## Zr5VSb2 (I4/mcm)
r2SCAN meta-GGA results
⟨V<sub>Bader</sub>⟩(Zr): 18.1 Å³
⟨V<sub>Bader</sub>⟩(V): 20.9 Å³
⟨V<sub>Bader</sub>⟩(Sb): 31.3 Å³

## Ba<sub>8</sub>Au<sub>5</sub>F (I-4)
r2SCAN meta-GGA results
⟨V<sub>Bader</sub>⟩(Ba): 37.9 Å³
⟨V<sub>Bader</sub>⟩(Au): 53.2 Å³
⟨V<sub>Bader</sub>⟩(F): 19.7 Å³

## Y3Ni2Ag (P4/mmm)
r2SCAN meta-GGA results
⟨V<sub>Bader</sub>⟩(Y): 16.2 Å³
⟨V<sub>Bader</sub>⟩(Ni): 23.7 Å³
⟨V<sub>Bader</sub>⟩(Ag): 28.0 Å³

## Ti<sub>4</sub>Au<sub>2</sub>CN (P-3m1)
r2SCAN meta-GGA results
⟨V<sub>Bader</sub>⟩(Ti): 9.4 Å³
⟨V<sub>Bader</sub>⟩(Au): 23.4 Å³
⟨V<sub>Bader</sub>⟩(C): 12.8 Å³
⟨V<sub>Bader</sub>⟩(N): 11.5 Å³

## C<sub>4</sub>H<sub>8</sub>CuF<sub>2</sub>N<sub>2</sub>O<sub>2</sub> (P2<sub>1</sub>/c)
r²SCAN+rVV10 results
⟨V<sub>Bader</sub>⟩(N): 13.9 Å³
⟨V<sub>Bader</sub>⟩(H): 3.7 Å³
⟨V<sub>Bader</sub>⟩(Cu): 9.2 Å³
⟨V<sub>Bader</sub>⟩(C): 10.4 Å³
⟨V<sub>Bader</sub>⟩(O): 16.1 Å³
⟨V<sub>Bader</sub>⟩(F): 14.9 Å³

## VOF<sub>3</sub> (P2<sub>1</sub>/c)
r²SCAN+rVV10 results
⟨V<sub>Bader</sub>⟩(V): 6.5 Å³
⟨V<sub>Bader</sub>⟩(O): 15.8 Å³
⟨V<sub>Bader</sub>⟩(F): 13.7 Å³

## KFeVS<sub>3</sub> (P2<sub>1</sub>/m)
r2SCAN meta-GGA results
⟨V<sub>Bader</sub>⟩(K): 20.9 Å³
⟨V<sub>Bader</sub>⟩(Fe): 11.4 Å³
⟨V<sub>Bader</sub>⟩(V): 9.8 Å³
⟨V<sub>Bader</sub>⟩(S): 27.0 Å³

## WCrSi<sub>2</sub> (P4mm)
r2SCAN meta-GGA results
⟨V<sub>Bader</sub>⟩(W): 15.5 Å³
⟨V<sub>Bader</sub>⟩(Cr): 10.4 Å³
⟨V<sub>Bader</sub>⟩(Si): 12.6 Å³

## La<sub>3</sub>TiAs<sub>5</sub> (P6<sub>3</sub>/mcm)
r2SCAN meta-GGA results
⟨V<sub>Bader</sub>⟩(La): 21.3 Å³
⟨V<sub>Bader</sub>⟩(Ti): 10.4 Å³
⟨V<sub>Bader</sub>⟩(As): 27.2 Å³

## Fe<sub>3</sub>Ni<sub>12</sub>Ge (P4/mmm)
r2SCAN meta-GGA results
⟨V<sub>Bader</sub>⟩(Fe): 10.1 Å³
⟨V<sub>Bader</sub>⟩(Ni): 11.0 Å³
⟨V<sub>Bader</sub>⟩(Ge): 12.5 Å³

## ScHf4Zr4 (I4/mmm)
r2SCAN meta-GGA results
⟨V<sub>Bader</sub>⟩(Sc): 13.7 Å³
⟨V<sub>Bader</sub>⟩(Hf): 24.8 Å³
⟨V<sub>Bader</sub>⟩(Zr): 23.4 Å³

## ScCo<sub>8</sub> (I4/mmm)
r2SCAN meta-GGA results
⟨V<sub>Bader</sub>⟩(Sc): 9.5 Å³
⟨V<sub>Bader</sub>⟩(Co): 12.0 Å³

## Li<sub>4</sub>BaAg<sub>2</sub> (P4<sub>2</sub>/mnm)
r2SCAN meta-GGA results
⟨V<sub>Bader</sub>⟩(Li): 4.4 Å³
⟨V<sub>Bader</sub>⟩(Ba): 31.2 Å³
⟨V<sub>Bader</sub>⟩(Ag): 57.6 Å³

## Fr<sub>2</sub>EuF<sub>4</sub> (I4/mmm)
r2SCAN meta-GGA results
⟨V<sub>Bader</sub>⟩(Fr): 42.2 Å³
⟨V<sub>Bader</sub>⟩(Eu): 18.0 Å³
⟨V<sub>Bader</sub>⟩(F): 17.8 Å³

## La<sub>2</sub>Cu<sub>4</sub>AsP<sub>3</sub> (P-4m2)
r2SCAN meta-GGA results
⟨V<sub>Bader</sub>⟩(La): 20.5 Å³
⟨V<sub>Bader</sub>⟩(Cu): 12.8 Å³
⟨V<sub>Bader</sub>⟩(As): 19.2 Å³
⟨V<sub>Bader</sub>⟩(P): 20.1 Å³

## Ca5Ge2P (Pbam)
r2SCAN meta-GGA results
⟨V<sub>Bader</sub>⟩(Ca): 16.2 Å³
⟨V<sub>Bader</sub>⟩(Ge): 49.6 Å³
⟨V<sub>Bader</sub>⟩(P): 42.9 Å³

## Sr<sub>4</sub>Pd<sub>2</sub>Au (Cm)
r2SCAN meta-GGA results
⟨V<sub>Bader</sub>⟩(Sr): 24.8 Å³
⟨V<sub>Bader</sub>⟩(Pd): 40.2 Å³
⟨V<sub>Bader</sub>⟩(Au): 43.7 Å³

## Sr<sub>2</sub>CaAg<sub>9</sub> (R-3m)
r2SCAN meta-GGA results
⟨V<sub>Bader</sub>⟩(Sr): 20.0 Å³
⟨V<sub>Bader</sub>⟩(Ca): 16.2 Å³
⟨V<sub>Bader</sub>⟩(Ag): 23.4 Å³

## MnTaO<sub>5</sub> (Pnma)
r²SCAN+U results
⟨V<sub>Bader</sub>⟩(Mn): 7.9 Å³
⟨V<sub>Bader</sub>⟩(Ta): 9.1 Å³
⟨V<sub>Bader</sub>⟩(O): 16.8 Å³

## Ba<sub>2</sub>Pd<sub>6</sub>AuP (C2/m)
r2SCAN meta-GGA results
⟨V<sub>Bader</sub>⟩(Ba): 26.3 Å³
⟨V<sub>Bader</sub>⟩(Pd): 20.7 Å³
⟨V<sub>Bader</sub>⟩(Au): 25.2 Å³
⟨V<sub>Bader</sub>⟩(P): 14.7 Å³

## WP<sub>4</sub>O<sub>12</sub> (C2/c)
r²SCAN+U results
⟨V<sub>Bader</sub>⟩(W): 11.2 Å³
⟨V<sub>Bader</sub>⟩(P): 2.9 Å³
⟨V<sub>Bader</sub>⟩(O): 16.8 Å³

## Y<sub>2</sub>Au<sub>2</sub>Zn (P4/mbm)
r2SCAN meta-GGA results
⟨V<sub>Bader</sub>⟩(Y): 15.7 Å³
⟨V<sub>Bader</sub>⟩(Au): 29.0 Å³
⟨V<sub>Bader</sub>⟩(Zn): 23.5 Å³

## LuAg<sub>2</sub> (I4/mmm)
r2SCAN meta-GGA results
⟨V<sub>Bader</sub>⟩(Lu): 15.1 Å³
⟨V<sub>Bader</sub>⟩(Ag): 22.6 Å³

## ScMgIr<sub>2</sub>Ga<sub>2</sub> (P-3m1)
r2SCAN meta-GGA results
⟨V<sub>Bader</sub>⟩(Sc): 10.6 Å³
⟨V<sub>Bader</sub>⟩(Mg): 5.1 Å³
⟨V<sub>Bader</sub>⟩(Ir): 25.3 Å³
⟨V<sub>Bader</sub>⟩(Ga): 14.1 Å³